Calculated properties

[LDA] VTaO4 (I4_1md), -2% (001) biaxial strain: density of states within about 0.4 eV of the Fermi energy = 0.389 states/eV per atom, near-EF spin polarization = 87.48 %, largest on-site spin moment = 1.700 μB
[PBEsol] Ta2NbN3 (Imm2), ordered Imm2 structure with 50% unlike-atom pairs: density of states within about 0.4 eV of the Fermi energy = 0.082 states/eV per atom
[PBE] In3Al2GaN3As3 (Cm): density of states within about 0.4 eV of the Fermi energy = 0.087 states/eV per atom
[PBE] LaSb2 (lanthanum diantimonide) (Cmce), +2.4% (001) biaxial strain (remark: doubtful): density of states within about 0.4 eV of the Fermi energy = 0.426 states/eV per atom
[PBE] InGaTeSe (P2/m), at 1 gigapascals: density of states within about 0.4 eV of the Fermi energy = 0.387 states/eV per atom
[r2SCAN] TaNbW2As8 (Cm), -2% (100) biaxial strain: density of states within about 0.4 eV of the Fermi energy = 0.298 states/eV per atom, strain-induced change in total energy = 13.15 meV/atom, mean in-plane stress (negative in compression) = -6.259 GPa
[PBE] W3Mo5N8 (P-3m1): density of states within about 0.4 eV of the Fermi energy = 0.388 states/eV per atom
[PBEsol] B2 MnZn: density of states within about 0.4 eV of the Fermi energy = 0.618 states/eV per atom, largest on-site spin moment = 3.350 μB; vs experiment: Mn0.50Zn0.50 (alloy, β1, CsCl type, Pm-3m): ordered moment 3.4 μB (for Mn, canted, total Mn moment, neutron diffraction)
[PBEsol] SrPbRu2O6 (Pmn21): density of states within about 0.4 eV of the Fermi energy = 0.589 states/eV per atom, near-EF spin polarization = -22.46 %, largest on-site spin moment = 1.159 μB
[r2SCAN] CuPdOSe (Cm): density of states within about 0.4 eV of the Fermi energy = 0.567 states/eV per atom
[r²SCAN+rVV10] Ta5TiC6 (Pmmm): density of states within about 0.4 eV of the Fermi energy = 0.296 states/eV per atom
[PBEsol] W6AlSiC4 (P-6m2), ε_[1-100] = -1%, uniaxial: density of states within about 0.4 eV of the Fermi energy = 0.614 states/eV per atom, strain-induced change in total energy = 1.201 meV/atom, uniaxial stress (+ tensile, − compressive) = -2.936 GPa
[PBEsol] MnFe2Ni9 (P4/mmm), +3% (110) biaxial strain: density of states within about 0.4 eV of the Fermi energy = 0.826 states/eV per atom, near-EF spin polarization = -39.89 %, largest on-site spin moment = 3.188 μB, strain-induced change in total energy = 24.03 meV/atom, mean in-plane stress (negative in compression) = 11.95 GPa
[r2SCAN] GeSiCSn (Cm): density of states within about 0.4 eV of the Fermi energy = 0.160 states/eV per atom
[r²SCAN+rVV10] TaNb2C3 (C2/m): density of states within about 0.4 eV of the Fermi energy = 0.396 states/eV per atom
[r2SCAN] SnCuO2 (Pm): density of states within about 0.4 eV of the Fermi energy = 0.361 states/eV per atom
[PBEsol] RhPtCo3Al10 (Pm), (001) biaxial strain, ε∥ = +2.25%, ε⊥ = 0: density of states within about 0.4 eV of the Fermi energy = 0.443 states/eV per atom, strain-induced change in total energy = 13.81 meV/atom, mean in-plane stress (negative in compression) = 5.976 GPa
[r2SCAN] Mn5CdTe (P4/mmm): density of states within about 0.4 eV of the Fermi energy = 0.736 states/eV per atom, largest on-site spin moment = 3.806 μB
[BLYP] RuCoNi2Si8 (P4/mmm): density of states within about 0.4 eV of the Fermi energy = 0.322 states/eV per atom
[LDA+U] Li3Ru3PdO8 (R-3m) (remark: doubtful: differences from other cells or methods may come from unequal k-meshes, smearings or other settings): density of states within about 0.4 eV of the Fermi energy = 0.498 states/eV per atom, near-EF spin polarization = -41.59 %, largest on-site spin moment = 0.888 μB
[r2SCAN] MoCrO4 (Cmm2), ε_[100] = +2%, uniaxial: density of states within about 0.4 eV of the Fermi energy = 0.160 states/eV per atom, largest on-site spin moment = 2.703 μB
[LDA] V4GaS8 (F-43m), +2.4% uniaxial strain along [001], other dimensions held (remark: doubtful: the average over energy may be far from the value at the Fermi level itself, and can even change the other way): density of states within about 0.4 eV of the Fermi energy = 0.501 states/eV per atom, near-EF spin polarization = -15.70 %
[vdW-DF] HfTi2W3N6 (P3m1): density of states within about 0.4 eV of the Fermi energy = 0.381 states/eV per atom
[LAK] Mg2Cu (Fddd): density of states within about 0.4 eV of the Fermi energy = 0.303 states/eV per atom
[r²SCAN+D3(BJ)] Ti3CN2 (C2/m): density of states within about 0.4 eV of the Fermi energy = 0.337 states/eV per atom
[AM05] B2 AuZn (Pm-3m): density of states within about 0.4 eV of the Fermi energy = 0.241 states/eV per atom
[PBE] Sr4Cd4Pb3Te3 (Cm), -1.5% (001) biaxial strain: density of states within about 0.4 eV of the Fermi energy = 0.310 states/eV per atom, strain-induced change in total energy = 1.948 meV/atom, mean in-plane stress (negative in compression) = -0.604 GPa
[PW91] RuCoIr2Si8 (P2/m): density of states within about 0.4 eV of the Fermi energy = 0.437 states/eV per atom
[PBEsol] Ge2Au2Te5 (P3m1), P3m1 order with 43% unlike pairs: density of states within about 0.4 eV of the Fermi energy = 0.462 states/eV per atom, energy per atom referenced to the P-3m1-ordered phase with 29% unlike pairs = 6.298 meV/atom
[RPBE] ZnPb4Se4S4 (R3m): density of states within about 0.4 eV of the Fermi energy = 0.583 states/eV per atom
[LDA] Pt3Ni4 (Cm), no spin (remark: doubtful): density of states within about 0.4 eV of the Fermi energy = 1.882 states/eV per atom
[LDA] ZrTaNbN3 (C2/c) (remark: doubtful: the cells may differ in a second way, such as a distortion that only some of them made, so their differences needn't come from the stated change): density of states within about 0.4 eV of the Fermi energy = 0.332 states/eV per atom, energy relative to the Imm2 ordering = -11.36 meV/atom